(001)-oriented alpha-cristobalite SiO2 surface [P4_32_12, No. 96], 7.0 Å thin film
functional: DFT (PBEsol)
average distance from each atom to its closest neighbor: 1.594 Å
film thickness measured between the outermost atomic centers: 6.104 Å
separation of the closest pair of atoms: 1.529 Å

Mg2ZnSi3N6 [Cm, No. 8]
functional: PBE+D3(BJ)
mixing energy relative to ZnSiN2 and MgSiN2 in the R3m structure: -9.814 meV/atom